First-principles data

Within DFT-r2SCAN, Ho8Bi3O8Te (space group P-3m1) is found to have a ratio of the second-largest to the largest principal plasma energy of 1, a solar absorptivity of a planar surface of 63 %, a visible light transmission (VLT) at 10 nm film thickness of 79 %, a plasmonic figure of merit −ε′/ε″ at 633 nm of 0.00, a reflectance at 633 nm of 39 % and a reflectance contrast between polarisations at 633 nm of 18 points.